Relaxed structures from a DFT study of these cases:
- an O vacancy with added H near the interface of orthorhombic Hf0.5Zr0.5O2(100) on amorphous SiO2
- an O vacancy near the interface of orthorhombic Hf0.5Zr0.5O2(100) on amorphous SiO2

They can include metastable forms and reference structures, such as a clean host or a free molecule. Learned potentials proposed many of the starting structures, and made any amorphous part.

A periodic cell (HHf25O173Si37Zr25, charge +2, net moment 1 μB), relaxed in r2SCAN:
261
Lattice="11.3069 0 0 0.0483 11.343 0 0 0 25.8547" pbc="T T T"
O 2.833 5.985 0.007
O 9.688 8.006 0.013
O 11.206 10.26 0.033
O 6.755 1.086 0.104
O 9.32 1.895 0.25
O 4.723 7.769 0.22
O 0.36 6.787 0.256
O 7.174 8.82 0.282
O 2.473 10.88 0.341
O 4.871 4.175 0.394
Zr 9.101 4.138 0.944
Zr 2.437 1.865 0.952
Hf 1.067 4.972 0.953
Zr 4.614 5.922 1.239
Zr 11.327 8.593 1.194
Hf 5.914 2.82 1.332
Zr 6.873 10.748 1.254
Hf 10.483 0.623 1.419
Hf 8.226 7.421 1.405
Hf 3.661 9.534 1.35
O 1.964 8.448 1.741
O 8.818 10.744 1.705
O 4.274 1.597 1.77
O 10.914 3.707 1.827
O 6.55 6.249 1.83
O 2.028 3.433 2.435
O 7.691 3.351 2.412
O 0.965 1.099 2.456
O 5.387 10.14 2.463
O 3.185 5.616 2.583
O 8.873 5.644 2.583
O 9.929 7.947 2.558
O 6.521 1.068 2.716
O 4.193 7.965 2.743
O 11.06 10.252 2.677
O 0.697 6.183 2.892
O 5.293 4.034 3.002
O 7.516 8.679 2.994
O 3.055 10.736 3.018
O 9.804 1.633 3.091
Zr 0.271 2.875 3.626
Zr 7.052 5.141 3.649
Zr 2.429 7.343 3.627
Zr 4.685 0.589 3.676
Zr 9.291 9.716 3.728
Hf 7.98 1.849 4.016
Hf 3.442 4.111 3.997
Hf 10.305 6.331 4.016
Hf 5.702 8.61 4.024
Hf 1.261 10.922 3.996
O 3.502 2.021 4.442
O 10.349 4.268 4.506
O 5.85 6.555 4.487
O 1.269 8.824 4.451
O 8.102 11.13 4.513
O 0.518 1.314 5.038
O 5.08 10.376 5.049
O 7.313 3.589 5.056
O 2.779 5.841 5.086
O 9.591 8.121 5.061
O 1.697 3.585 5.236
O 8.492 5.856 5.23
O 6.178 1.333 5.307
O 3.975 8.107 5.308
O 10.752 10.412 5.27
O 4.693 4.277 5.707
O 0.221 6.555 5.693
O 6.991 8.848 5.705
O 2.492 11.111 5.709
O 9.182 2.04 5.756
Zr 2.321 1.834 6.304
Zr 9.12 4.112 6.312
Zr 4.591 6.367 6.308
Zr 0.095 8.657 6.281
Zr 6.874 10.932 6.308
Hf 10.382 0.661 6.63
Hf 8.147 7.448 6.612
Hf 3.668 9.71 6.633
Hf 5.868 2.919 6.672
Hf 1.374 5.161 6.665
O 6.448 6.261 7.122
O 1.941 8.585 7.126
O 4.155 1.766 7.183
O 10.965 4.008 7.172
O 8.705 10.857 7.172
O 0.845 1.16 7.62
O 9.919 7.981 7.647
O 7.637 3.467 7.73
O 3.151 5.687 7.692
O 5.427 10.264 7.67
O 11.058 10.249 7.841
O 8.796 5.72 7.865
O 4.289 8.013 7.897
O 6.552 1.191 7.97
O 2.002 3.424 7.965
O 0.763 6.298 8.346
O 7.537 8.586 8.345
O 9.782 1.788 8.429
O 5.245 3.985 8.429
O 3.077 10.851 8.388
Zr 6.957 5.254 8.938
Zr 2.518 7.463 8.9
Zr 9.235 9.767 8.905
Zr 4.767 0.672 8.978
Zr 0.187 2.918 8.981
Hf 10.228 6.454 9.201
Hf 1.233 10.865 9.168
Hf 5.721 8.735 9.307
Hf 7.947 1.965 9.365
Hf 3.435 4.068 9.377
O 5.711 6.639 9.705
O 1.229 8.808 9.665
O 10.329 4.392 9.848
O 3.535 1.994 10.008
O 8.3 11.314 9.974
O 0.629 1.249 10.156
O 9.622 8.187 10.249
O 2.74 5.859 10.277
O 5.183 10.496 10.259
O 7.315 3.739 10.438
O 8.428 6.01 10.438
O 10.728 10.415 10.384
O 6.201 1.493 10.633
O 3.906 8.24 10.578
O 1.622 3.578 10.691
O 11.332 6.585 11.035
O 7.046 8.984 10.961
O 4.671 4.328 11.071
O 9.189 2.249 11.159
O 2.28 10.873 11.156
Zr 9.056 4.319 11.532
Zr 4.472 6.44 11.477
Zr 0.151 8.703 11.463
Zr 2.2 1.584 11.551
Hf 10.025 0.458 11.685
Zr 6.77 10.996 11.689
Hf 1.251 5.318 11.891
Hf 8.25 7.594 11.865
Hf 5.922 3.082 12.125
O 6.402 6.42 12.187
O 1.836 8.252 12.325
Hf 3.365 9.527 12.34
O 10.885 4.039 12.57
O 8.495 11.161 12.608
O 0.276 1.52 12.697
O 3.024 5.852 12.876
O 9.912 8.212 12.902
O 3.494 1.056 13.013
O 10.991 10.371 12.981
O 6.111 1.302 13.148
O 8.795 5.843 13.061
O 5.178 10.421 13.087
O 4.627 7.79 13.218
O 7.462 3.84 13.258
O 1.913 3.309 13.38
Si 0.306 2.926 13.461
O 4.576 3.488 13.616
Si 6.12 7.291 13.602
O 7.307 8.337 13.557
Si 4.824 0.53 13.79
O 0.817 5.896 13.822
Si 10.343 9.308 14.036
Si 7.801 5.183 14.185
O 2.698 9.919 14.202
Si 3.22 3.577 14.442
Si 2.295 6.188 14.366
O 6.492 6.072 14.652
O 11.022 2.744 14.945
O 0.298 8.762 14.872
O 9.198 9.621 15.14
O 2.924 4.956 15.229
O 2.533 7.508 15.249
Si 1.87 8.995 15.217
O 4.82 0.651 15.421
O 3.002 2.442 15.584
O 8.623 4.935 15.569
O 0.198 0.332 16.048
Si 10.579 1.607 15.961
O 8.996 1.263 16.053
Si 4.253 1.829 16.395
O 9.403 7.339 16.472
O 5.346 3.044 16.577
Si 9.161 8.941 16.62
Si 9.415 5.754 16.738
O 1.754 9.662 16.725
O 10.91 5.102 16.821
H 1.426 3.373 17.158
Si 0.464 10.504 17.206
O 7.748 9.194 17.413
O 10.404 9.639 17.425
Si 8.759 1.869 17.549
O 10.415 2.509 17.469
O 7.734 3.042 17.637
Si 0.176 3.885 17.694
O 3.798 1.4 17.899
Si 6.2 3.541 17.854
O 6.282 5.129 18.145
O 8.849 5.443 18.227
O 0.614 0.044 18.555
O 8.635 0.741 18.632
Si 7.094 8.876 18.886
O 5.662 2.734 19.14
Si 7.496 5.771 19.058
O 5.478 8.911 19.144
O 0.241 4.154 19.271
O 7.498 7.36 19.251
Si 4.354 1.806 19.384
O 1.046 6.688 19.574
O 0.852 9.299 19.943
O 7.708 9.98 19.908
Si 0.37 10.818 20.052
Si 8.636 11.285 20.054
O 4.813 0.478 20.15
Si 0.861 5.242 20.296
O 3.149 8.155 20.279
O 3.356 2.593 20.391
O 10.12 10.843 20.429
O 7.458 5.035 20.494
Si 1.556 7.965 20.451
Si 4.684 8.569 20.535
O 2.317 4.859 20.853
O 1.082 0.362 21.143
O 8.064 0.997 21.133
O 4.915 4.565 21.113
O 5.427 7.371 21.328
Si 3.479 3.893 21.388
O 11.19 5.397 21.576
O 4.759 9.762 21.622
Si 4.697 0.015 21.704
Si 6.434 4.584 21.673
O 1.028 7.727 21.977
O 6.849 3.114 22.168
O 3.343 0.492 22.393
Si 7.221 1.568 22.373
Si 1.757 0.636 22.573
O 5.917 0.638 22.559
Si 0.324 6.453 22.732
O 6.444 5.649 22.909
Si 5.49 6.963 22.891
O 3.381 3.667 23.001
O 1.41 2.113 23.143
O 4.007 6.643 23.464
O 1.526 5.864 23.648
O 8.133 1.489 23.715
O 10.366 6.76 23.67
O 1.301 10.893 23.677
O 6.083 8.173 23.809
Si 2.514 2.853 24.122
Si 2.701 6.677 24.409
O 2.281 8.245 24.79
O 3.333 1.755 24.966
Si 7.949 1.937 25.237
Si 10.176 6.46 25.268
Si 5.777 8.71 25.293
Si 1.157 11.087 25.262
O 1.867 3.582 25.485
O 10.672 4.809 25.526
O 7.441 3.43 25.622
O 5.174 10.168 25.694
O 0.621 1.217 25.778
O 8.631 5.92 25.82

A periodic cell (HHf25O173Si37Zr25, charge +3), relaxed in r2SCAN:
261
Lattice="11.3069 0 0 0.0483 11.343 0 0 0 25.8547" pbc="T T T"
O 9.705 7.988 0.017
O 11.225 10.267 0.038
O 6.747 1.085 0.104
O 2.864 5.998 0.061
O 4.928 7.669 0.234
O 9.316 1.898 0.256
O 0.369 6.798 0.296
O 7.271 8.842 0.262
O 2.501 10.96 0.336
O 4.88 4.157 0.37
Zr 2.4 1.86 0.975
Zr 9.108 4.119 0.96
Hf 1.104 5.007 1.015
Hf 3.615 9.375 1.137
Zr 11.317 8.615 1.21
Zr 6.85 10.726 1.236
Hf 5.912 2.793 1.322
Zr 4.646 5.869 1.289
Hf 10.463 0.62 1.419
Hf 8.23 7.404 1.416
O 8.803 10.748 1.717
O 4.249 1.61 1.752
O 10.926 3.702 1.824
O 6.593 6.206 1.846
O 1.902 8.464 1.849
O 0.94 1.093 2.449
O 7.674 3.333 2.413
O 2.021 3.405 2.44
O 5.335 10.095 2.383
O 3.131 5.589 2.579
O 8.89 5.617 2.588
O 9.917 7.937 2.561
O 6.483 1.045 2.712
O 4.177 7.913 2.679
O 11.04 10.247 2.683
O 0.681 6.155 2.911
O 5.268 4.073 2.963
O 7.496 8.669 2.98
O 3.022 10.717 2.983
O 9.785 1.633 3.089
Zr 4.62 0.532 3.622
Zr 0.246 2.858 3.635
Zr 2.434 7.339 3.638
Zr 7.057 5.126 3.656
Zr 9.273 9.708 3.728
Hf 7.949 1.825 4.016
Hf 3.429 4.091 3.999
Hf 10.296 6.319 4.027
Hf 5.669 8.599 3.977
Hf 1.262 10.897 3.982
O 3.496 2.002 4.433
O 10.336 4.255 4.516
O 5.827 6.542 4.467
O 1.252 8.809 4.477
O 8.085 11.115 4.51
O 0.51 1.291 5.033
O 5.068 10.352 5.02
O 7.296 3.567 5.053
O 2.767 5.819 5.091
O 9.572 8.107 5.062
O 1.683 3.566 5.236
O 8.474 5.841 5.23
O 6.173 1.311 5.317
O 3.945 8.092 5.274
O 10.726 10.397 5.272
O 9.172 2.026 5.75
O 4.688 4.261 5.698
O 0.205 6.541 5.705
O 6.965 8.826 5.688
O 2.49 11.098 5.697
Zr 2.311 1.816 6.296
Zr 9.106 4.093 6.313
Zr 4.581 6.352 6.29
Zr 0.072 8.647 6.282
Zr 6.854 10.911 6.295
Hf 10.37 0.648 6.622
Hf 8.126 7.437 6.604
Hf 3.655 9.696 6.62
Hf 5.856 2.894 6.665
Hf 1.363 5.144 6.662
O 6.432 6.247 7.115
O 1.927 8.578 7.129
O 4.139 1.756 7.186
O 10.949 3.996 7.175
O 8.687 10.847 7.167
O 0.833 1.147 7.62
O 9.894 7.972 7.648
O 7.622 3.45 7.728
O 3.142 5.675 7.687
O 5.406 10.253 7.665
O 11.045 10.237 7.841
O 8.78 5.706 7.862
O 4.279 7.999 7.88
O 6.531 1.176 7.979
O 1.987 3.414 7.964
O 0.753 6.291 8.344
O 7.513 8.587 8.345
O 9.766 1.774 8.429
O 5.235 3.975 8.426
O 3.063 10.837 8.377
Zr 6.94 5.237 8.929
Zr 2.505 7.447 8.886
Zr 9.22 9.768 8.895
Zr 4.748 0.659 8.977
Zr 0.172 2.909 8.977
Hf 10.216 6.442 9.191
Hf 1.221 10.868 9.163
Hf 5.697 8.727 9.295
Hf 7.928 1.953 9.361
Hf 3.425 4.056 9.367
O 5.701 6.637 9.699
O 1.225 8.803 9.671
O 10.324 4.387 9.85
O 3.521 1.986 10.002
O 8.276 11.299 9.971
O 0.607 1.243 10.165
O 9.608 8.18 10.244
O 2.73 5.847 10.271
O 5.154 10.48 10.277
O 7.305 3.729 10.437
O 8.419 5.997 10.429
O 10.713 10.41 10.379
O 6.187 1.482 10.641
O 3.887 8.229 10.566
O 1.613 3.569 10.689
O 11.327 6.588 11.031
O 7.031 8.973 10.967
O 4.662 4.322 11.069
O 2.277 10.882 11.136
O 9.179 2.241 11.158
Zr 9.047 4.308 11.529
Zr 4.463 6.423 11.467
Zr 0.123 8.706 11.454
Zr 2.19 1.591 11.551
Hf 10.031 0.463 11.684
Zr 6.764 11.003 11.695
Hf 8.251 7.573 11.838
Hf 1.241 5.309 11.879
Hf 5.914 3.081 12.135
O 6.396 6.414 12.183
O 1.846 8.267 12.301
Hf 3.392 9.548 12.285
O 10.88 4.039 12.567
O 8.494 11.166 12.605
O 0.267 1.519 12.71
O 3.009 5.862 12.867
O 9.89 8.209 12.895
O 3.489 1.051 13.006
O 10.977 10.355 12.971
O 8.791 5.846 13.05
O 5.171 10.421 13.096
O 6.105 1.3 13.156
O 4.621 7.792 13.2
O 7.455 3.848 13.263
O 1.905 3.315 13.38
Si 0.298 2.931 13.47
O 7.283 8.364 13.526
O 4.566 3.492 13.619
Si 6.108 7.29 13.588
Si 4.814 0.533 13.799
O 0.806 5.921 13.809
Si 10.322 9.299 14.036
O 2.66 9.908 14.14
Si 7.811 5.188 14.189
Si 3.21 3.578 14.45
Si 2.287 6.196 14.362
O 6.513 6.102 14.653
O 0.286 8.751 14.855
O 11.011 2.778 14.952
O 9.177 9.605 15.137
O 2.91 4.965 15.222
O 2.529 7.521 15.236
Si 1.854 9.001 15.198
O 4.796 0.649 15.426
O 2.991 2.448 15.593
O 8.638 4.947 15.565
O 0.194 0.362 16.013
Si 10.573 1.64 15.971
O 8.996 1.281 16.064
Si 4.237 1.826 16.411
O 9.42 7.346 16.486
O 5.336 3.035 16.595
Si 9.166 8.947 16.634
Si 9.425 5.76 16.748
O 1.755 9.705 16.684
O 10.92 5.107 16.841
H 1.429 3.389 17.236
Si 0.467 10.547 17.182
O 7.758 9.191 17.434
O 10.415 9.671 17.403
O 10.412 2.526 17.486
Si 8.759 1.868 17.569
O 7.724 3.032 17.66
Si 0.169 3.903 17.747
O 3.777 1.389 17.91
Si 6.189 3.523 17.878
O 6.271 5.11 18.171
O 8.841 5.434 18.223
O 0.607 0.121 18.514
O 8.652 0.727 18.64
Si 7.109 8.867 18.911
Si 7.496 5.756 19.068
O 5.652 2.7 19.155
O 5.496 8.914 19.179
O 0.205 4.194 19.323
O 7.501 7.346 19.262
Si 4.336 1.784 19.399
O 1.02 6.722 19.565
O 0.928 9.353 19.785
O 7.752 9.96 19.93
Si 0.411 10.85 20.003
Si 8.677 11.268 20.062
O 4.777 0.449 20.165
Si 0.895 5.283 20.311
O 3.153 8.144 20.291
O 3.346 2.579 20.411
Si 1.548 8.02 20.397
O 10.171 10.843 20.422
O 7.484 5.017 20.502
Si 4.688 8.553 20.558
O 2.395 4.909 20.738
O 1.151 0.344 21.118
O 8.111 0.978 21.146
O 4.949 4.529 21.118
O 5.423 7.344 21.342
Si 3.487 3.915 21.354
Si 6.464 4.561 21.681
O 0.042 5.434 21.676
O 4.755 9.741 21.655
Si 4.756 11.338 21.724
O 0.926 7.894 21.899
O 6.886 3.093 22.177
Si 7.251 1.546 22.372
O 3.376 0.496 22.456
O 5.946 0.618 22.548
Si 1.781 0.618 22.567
Si 0.378 6.614 22.747
O 6.463 5.62 22.918
Si 5.54 6.955 22.908
O 3.297 3.752 22.97
O 1.414 2.088 23.152
O 4.087 6.729 23.582
O 8.15 1.465 23.725
O 1.598 6.268 23.738
O 10.374 6.798 23.666
O 1.3 10.885 23.671
O 6.234 8.152 23.776
Si 2.485 2.904 24.092
Si 2.814 6.947 24.568
O 3.377 1.873 24.97
Si 7.946 1.932 25.235
Si 10.201 6.456 25.247
O 2.639 8.448 25.172
Si 5.893 8.665 25.253
Si 1.166 11.097 25.252
O 1.826 3.615 25.461
O 10.708 4.822 25.535
O 7.445 3.426 25.627
O 5.217 10.099 25.613
O 0.617 1.228 25.763
O 8.664 5.903 25.821

A periodic cell (HHf25O173Si37Zr25, charge +2, net moment 1 μB), relaxed in r2SCAN:
261
Lattice="11.3069 0 0 0.0483 11.343 0 0 0 25.8547" pbc="T T T"
O 9.697 7.992 0.021
O 11.221 10.264 0.042
O 6.741 1.071 0.106
O 2.896 6.009 0.095
O 9.319 1.856 0.224
O 4.969 7.643 0.217
O 0.378 6.798 0.282
O 7.287 8.845 0.276
O 4.908 4.128 0.358
O 2.488 10.936 0.364
Zr 2.431 1.849 0.934
Zr 9.121 4.116 0.909
Hf 1.117 4.995 0.94
Hf 3.581 9.292 1.024
Zr 11.297 8.599 1.204
Zr 6.834 10.711 1.245
Hf 5.922 2.774 1.309
Zr 4.643 5.833 1.275
Hf 10.466 0.607 1.415
Hf 8.235 7.391 1.404
O 8.796 10.741 1.736
O 4.259 1.607 1.768
O 10.925 3.695 1.804
O 6.592 6.199 1.848
O 1.882 8.459 1.851
O 7.677 3.325 2.39
O 2.026 3.397 2.434
O 5.315 10.09 2.376
O 0.93 1.087 2.451
O 3.154 5.581 2.601
O 8.894 5.601 2.574
O 4.168 7.907 2.646
O 9.904 7.929 2.569
O 6.491 1.024 2.718
O 11.031 10.237 2.69
O 0.681 6.153 2.913
O 5.269 4.051 2.966
O 7.482 8.666 2.982
O 3.009 10.739 3.047
O 9.777 1.63 3.085
Zr 4.595 0.519 3.604
Zr 0.251 2.851 3.596
Zr 7.047 5.118 3.625
Zr 2.417 7.338 3.595
Zr 9.255 9.704 3.714
Hf 5.641 8.598 3.946
Hf 7.943 1.817 3.995
Hf 3.417 4.081 3.986
Hf 10.291 6.305 4.003
Hf 1.251 10.89 3.976
O 3.486 1.991 4.457
O 10.328 4.243 4.513
O 5.809 6.536 4.459
O 1.234 8.795 4.494
O 8.08 11.109 4.527
O 0.492 1.286 5.035
O 7.287 3.554 5.04
O 5.054 10.344 5.028
O 2.745 5.813 5.086
O 9.556 8.097 5.062
O 1.665 3.559 5.225
O 8.453 5.834 5.216
O 6.161 1.301 5.323
O 3.923 8.09 5.262
O 10.699 10.386 5.282
O 4.678 4.256 5.696
O 0.172 6.53 5.709
O 6.944 8.82 5.686
O 2.453 11.086 5.736
O 9.156 2.017 5.753
Zr 2.289 1.805 6.277
Zr 9.092 4.085 6.279
Zr 4.563 6.345 6.255
Zr 0.057 8.633 6.261
Zr 6.835 10.898 6.278
Hf 10.352 0.636 6.605
Hf 5.842 2.882 6.643
Hf 1.343 5.135 6.63
Hf 8.108 7.433 6.577
Hf 3.634 9.681 6.61
O 6.415 6.244 7.105
O 4.114 1.76 7.201
O 10.925 3.982 7.178
O 1.9 8.578 7.154
O 8.664 10.844 7.182
O 0.803 1.136 7.627
O 7.602 3.446 7.72
O 3.119 5.659 7.658
O 9.862 7.974 7.657
O 5.382 10.244 7.675
O 8.77 5.695 7.849
O 1.954 3.398 7.941
O 4.257 7.987 7.879
O 11.023 10.216 7.852
O 6.503 1.169 7.987
O 0.723 6.295 8.322
O 9.734 1.772 8.432
O 5.223 3.979 8.411
O 7.491 8.573 8.35
O 3.039 10.817 8.401
Zr 0.139 2.887 8.948
Zr 6.928 5.242 8.892
Zr 2.479 7.423 8.86
Zr 9.182 9.761 8.888
Zr 4.714 0.642 8.969
Hf 10.192 6.455 9.173
Hf 1.189 10.837 9.153
Hf 7.895 1.953 9.344
Hf 3.409 4.024 9.303
Hf 5.676 8.731 9.288
O 5.676 6.637 9.683
O 1.236 8.783 9.746
O 10.334 4.407 9.869
O 3.476 1.956 9.985
O 8.254 11.308 9.981
O 0.55 1.197 10.165
O 2.697 5.792 10.201
O 9.61 8.185 10.281
O 5.107 10.469 10.302
O 7.263 3.734 10.43
O 8.389 6.018 10.415
O 10.683 10.38 10.385
O 1.565 3.502 10.649
O 3.826 8.204 10.591
O 6.156 1.48 10.655
O 4.622 4.299 11.032
O 0.038 6.618 10.987
O 7.006 8.994 10.956
O 9.147 2.255 11.141
O 2.228 10.83 11.198
Zr 4.449 6.391 11.407
Zr 2.126 1.582 11.531
Zr 9.007 4.316 11.5
Zr 0.102 8.695 11.454
Hf 10.009 0.48 11.659
Zr 6.746 11.009 11.692
Hf 1.158 5.222 11.787
Hf 8.21 7.607 11.851
Hf 5.868 3.086 12.109
O 6.355 6.424 12.177
Hf 3.398 9.555 12.313
O 10.806 4.039 12.565
O 1.842 8.149 12.604
O 8.477 11.164 12.598
O 0.244 1.557 12.723
O 2.917 5.872 12.729
O 9.865 8.253 12.919
O 10.984 10.392 12.924
O 3.475 1.206 12.962
O 8.75 5.868 13.027
O 5.092 10.484 13.107
O 6.073 1.339 13.19
O 7.415 3.854 13.246
O 4.555 7.778 13.21
O 1.814 3.441 13.386
Si 0.22 2.957 13.514
O 7.235 8.354 13.54
O 4.519 3.63 13.593
O 0.688 6.064 13.641
Si 6.059 7.294 13.586
Si 4.74 0.616 13.79
Si 2.067 6.851 13.811
Si 10.284 9.401 14.011
Si 7.748 5.207 14.133
O 2.644 10.104 14.125
Si 3.144 3.778 14.371
O 6.452 6.084 14.642
O 0.239 8.944 14.899
O 10.896 2.863 14.969
O 2.912 5.267 15.052
O 2.424 7.712 15.145
O 9.126 9.686 15.111
Si 1.821 9.235 15.198
O 4.624 0.798 15.405
O 8.633 5.016 15.508
O 2.91 2.753 15.617
O 8.998 1.289 16.047
H 2.661 5.312 15.979
O 0.166 0.585 16.124
Si 10.5 1.861 16.174
Si 4.124 2.004 16.383
Si 9.53 5.864 16.525
O 9.408 7.43 16.491
O 5.279 3.16 16.564
Si 9.182 9.059 16.607
O 1.747 9.901 16.691
O 11.021 5.25 16.757
Si 0.443 10.723 17.204
Si 7.922 1.228 17.27
O 7.768 9.222 17.406
O 10.426 9.759 17.379
O 10.574 2.761 17.546
O 7.68 2.81 17.616
Si 6.232 3.481 17.827
O 3.662 1.558 17.878
Si 10.683 4.275 18.027
O 6.523 5.065 18.073
O 9.148 5.189 18.165
O 0.579 0.2 18.583
O 8.585 0.526 18.566
Si 7.206 8.745 18.873
Si 7.691 5.644 19.034
O 7.8 7.232 19.049
O 5.586 2.779 19.124
O 5.603 8.665 19.135
O 0.256 4.383 19.331
Si 4.281 1.846 19.367
O 1.144 6.834 19.619
O 1.078 9.47 19.866
O 4.719 0.456 20.039
O 7.78 9.784 19.965
Si 8.651 11.149 20.018
Si 0.39 10.904 20.05
Si 1.014 5.396 20.359
O 3.254 8.196 20.392
O 10.144 10.728 20.392
O 3.366 2.599 20.473
O 7.611 5.003 20.487
Si 1.646 8.124 20.487
Si 4.819 8.508 20.573
O 2.496 4.949 20.762
O 8.069 0.851 21.111
O 5.051 4.5 21.136
O 0.984 0.482 21.18
Si 3.566 3.932 21.408
O 5.514 7.295 21.375
O 5.028 9.774 21.546
Si 4.704 0.007 21.611
Si 6.57 4.547 21.687
O 0.128 5.519 21.695
O 0.979 7.974 21.962
O 7.079 3.098 22.122
O 3.308 0.309 22.312
Si 7.267 1.518 22.329
O 5.838 0.788 22.449
Si 1.76 0.639 22.575
Si 0.438 6.679 22.805
O 6.57 5.597 22.921
O 3.402 3.761 23.015
Si 5.606 6.912 22.951
O 1.505 2.133 23.135
O 4.158 6.676 23.612
O 8.11 1.371 23.708
O 10.411 6.828 23.684
O 1.277 10.916 23.681
O 1.665 6.298 23.759
O 6.299 8.127 23.784
Si 2.575 2.889 24.128
Si 2.881 6.963 24.615
O 3.388 1.782 24.959
O 2.724 8.492 25.115
Si 7.945 1.891 25.215
Si 10.208 6.461 25.268
Si 5.928 8.656 25.252
Si 1.168 11.095 25.266
O 1.891 3.6 25.473
O 10.706 4.817 25.504
O 7.468 3.399 25.576
O 5.245 10.088 25.587
O 0.617 1.225 25.769
O 8.653 5.906 25.806
